DFT results

CaCu₆O₈ (Fm3̄m) / HSE / volume per atom: 13 Å^3/atom
ThUC2 (R-3m), (10-17) surface / r²SCAN / E_surf: 1.5 J m-2
Na₄O₁₂Si₃Sn₂ (R3̄c) / r²SCAN / volume per atom: 12 Å^3/atom
Nb₃Si₂ (P4/mbm) / r2SCAN, for its lowest face / surface energy: 2.13 J m-2 / work function: 4.19 eV
AgAuO₂ (P2₁/c) / DD-RSH-CAM with spin-orbit coupling / theoretical band gap E_g: 2.3 eV
Cu₈Ni (301) (I4/mmm), nonmagnetic calculation / r²SCAN / E_surf: 1.7 J m-2
BiLaSn (112) (P4/nmm) / r2SCAN+rVV10 / E_vac − E_F: 3.9 eV
Li₂Pb₂S₃ (R3̄m) / r2SCAN+rVV10 / modulus of elasticity in shear: 30 GPa / Young's modulus: 77 GPa
Ge₈HgO₄₈Te₈Zn₇ (P312) / r2SCANh / theoretical band gap E_g: 3.3 eV
NiOsSb₄ (P2₁/c) / r²SCAN / modulus of elasticity in shear: 66 GPa / Young's modulus: 164 GPa
AgP₁₅ (P1̄), Ge at the P position (Ge_P) / the study of a defect (r2SCAN+rVV10, against HSE06's band edges) / energy of formation of the defect with the Fermi energy at the gap centre, in the growth limit that favours it: 0.41 eV
B₂₄GeRu₁₅ (P3m1) / r²SCAN / bulk modulus B: 299 GPa
Hf₅N₄ (101̄10) (R3̄m) / r²SCAN (remark: on (1 0 −1 10), next to Hf) / E_ads(dissociated H₂O, adjacent fragments, r2SCAN): -3.36 eV
Ag₂HgSe₄Si (001) (I4̄2m) / r2SCAN+rVV10 / VBM depth below vacuum: 5.1 eV
Zn4Se3S (P-43m) / r2SCAN+rVV10 / modulus of elasticity in shear: 31 GPa / Young's modulus: 81 GPa
Bi₃Sb (R3m) / r2SCAN+rVV10 / volume per atom: 34 Å^3/atom